| Crystal | Case | Functional | Remark | Result |
|---|---|---|---|---|
| a-In-Zn-O (cation ratio In:Zn = 1:2) | O atom (bonded to 3 In and 1 Zn at 2.07 to 2.31 Å), defect-free, melt-quenched sample 5 | HSE06 on r2SCAN geometries | such values missed their lab check; a learned potential made the glass | C_Q(¹⁷O) -2.64 MHz |
| a-In-Zn-O (cation ratio In:Zn = 2:1) | O atom (bonded to 3 In and 1 Zn at 2.04 to 2.24 Å), defect-free, melt-quenched sample 8 | DFT (r2SCAN) | such values missed their lab check; a learned potential made the glass | C_Q(¹⁷O) 1.37 MHz; EFG tensor asymmetry 0.59 |
| a-InGaZnO (In:Ga:Zn = 1:3:2) | O atom (bonded to 3 Ga at 1.86 to 1.92 Å), defect-free, melt-quenched sample 6 | HSE06 on r2SCAN geometries | such values missed their lab check; a learned potential made the glass | C_Q(¹⁷O) 4.91 MHz |
| a-InGaZnO (In:Ga:Zn = 2:3:1) | O atom (bonded to 3 Ga; to 3 Ga and 1 Zn without the defect; 2.47 Å from the defect) at an O vacancy holding one H (charge -1; as H on metal; the missing O was bonded to 3 In and 1 Ga; nearest metals Ga at 2.0 Å, In at 2.3 Å, In at 2.3 Å, In at 2.4 Å and Ga at 2.8 Å) | LAK on r2SCAN geometries | such values missed their lab check; a learned potential made the glass; it may ionize in a larger cell; metals trap two of the electrons, and in HSE06 such forms are almost never as stable as charge +1; includes a lasting rearrangement of the glass | C_Q(¹⁷O) 4.19 MHz |
| amorphous Ga-Zn oxide (Ga:Zn = 5:1) | O atom (bonded to 2 Ga and 1 Zn; 3.96 Å from the defect) at interstitial H (charge -1; as H on metal; nearest metals Zn at 1.6 Å, Ga at 1.8 Å, Ga at 2.7 Å, Ga at 2.8 Å and Ga at 2.8 Å) | LAK on r2SCAN geometries | such values missed their lab check; a learned potential made the glass; usually not the lowest form at this charge | C_Q(¹⁷O) 4.43 MHz |
| a-In-Zn-O (cation ratio In:Zn = 5:1) | O atom (bonded to 4 In; to 3 In without the defect; 2.89 Å from the defect) at interstitial H (charge -1; as H on metal; nearest metals Zn at 1.8 Å, In at 2.0 Å, In at 3.3 Å, In at 3.3 Å and In at 3.4 Å) | HSE06 on r2SCAN geometries | such values missed their lab check; a learned potential made the glass; usually not the lowest form at this charge | C_Q(¹⁷O) 3.32 MHz |
| a-InGaZnO (In:Ga:Zn = 2:1:3) | O atom (bonded to 2 In and 1 Ga at 1.86 to 2.18 Å), defect-free, melt-quenched sample 7 | HSE06 on r2SCAN geometries | such values missed their lab check; a learned potential made the glass | C_Q(¹⁷O) 4.27 MHz |
| amorphous In-Ga oxide (In:Ga = 1:2) | O atom (neighbours Ga at 1.87 Å (which has 5 O), Ga at 1.88 Å (5 O), In at 2.07 Å (6 O); 3.24 Å from the defect) at an O vacancy holding one H (charge +1; as H on metal; the missing O was bonded to 2 In and 1 Ga; nearest metals Ga at 1.9 Å, In at 2.7 Å, Ga at 3.0 Å, Ga at 3.2 Å and In at 3.2 Å) | DFT (r2SCAN) | such values missed their lab check; a learned potential made the glass | C_Q(¹⁷O) 4.34 MHz; EFG tensor asymmetry 0.38 |
| amorphous In2O3 | O atom (bonded to 3 In at 2.03 to 2.15 Å) (the higher in coupling of 2 such), defect-free, quenched sample 7 | DFT (r2SCAN) | such values missed their lab check; a learned potential made the glass | C_Q(¹⁷O) 4.35 MHz; EFG tensor asymmetry 0.82 |
| amorphous In-Ga-Zn oxide (In:Ga:Zn = 3:1:2) | O atom (bonded to 3 In and 1 Zn; 3.41 Å from the defect) at an O vacancy (charge +2; the missing O was bonded to 1 In, 1 Ga and 1 Zn; nearest metals Zn at 1.8 Å, Ga at 2.0 Å, In at 2.6 Å, In at 3.3 Å and In at 3.4 Å) | LAK on r2SCAN geometries | such values missed their lab check; a learned potential made the glass; the structure isn't a minimum in HSE06 | C_Q(¹⁷O) 3.86 MHz |
| a-InGaZnO (In:Ga:Zn = 4:1:1) | O atom (bonded to 3 In and 1 Zn; 3.84 Å from the defect) at interstitial H (charge +1; as a hydroxyl; nearest metals In at 2.5 Å, Zn at 2.5 Å, In at 2.6 Å, In at 2.8 Å and In at 3.0 Å) | DFT (r2SCAN) | such values missed their lab check; a learned potential made the glass; the sign means little, as η is near 1 | C_Q(¹⁷O) 2.53 MHz; EFG tensor asymmetry 0.98 |
| a-In-Ga-O (cation ratio In:Ga = 1:5) | O atom (bonded to 2 In and 1 Ga at 1.85 to 2.36 Å), defect-free, melt-quenched sample 8 | DFT (r2SCAN) | such values missed their lab check; a learned potential made the glass | C_Q(¹⁷O) 4.71 MHz; EFG tensor asymmetry 0.76 |